We ran DFT-PBEsol on orthorhombic AgGe2P3 in Imm2, No. 44 and found that its calculated bandgap is 0.00 eV.

In the lab, unstrained WO3 (P21/c) shows a band gap of 2.62 eV. We ran PBEsol0 on orthorhombic tungsten trioxide in Pbcn, No. 60 (uniaxial strain ε = +3.6% along [001]) and found that its calculated bandgap is 3.46 eV.